Computed values

formula, symmetry, functional, result
Ni2ScGe3, I4/mmm, r2SCAN meta-GGA, interband ε2 (3 eV) 14; interband ε2 (5 eV) 10
ZrSrP2, R-3m, r2SCAN meta-GGA, interband ε2 (3 eV) 4.9; interband ε2 (5 eV) 9.7
Sc4Au3Ga, R-3m, r2SCAN meta-GGA, interband ε2 (3 eV) 9.6; interband ε2 (5 eV) 8.0
Pd12CaB4, Im-3, r2SCAN meta-GGA, interband ε2 (0.5 eV) 76; interband ε2 (0.75 eV) 37; interband ε2 (1 eV) 25; interband ε2 (1.25 eV) 23; interband ε2 (1.5 eV) 24; interband ε2 (2 eV) 21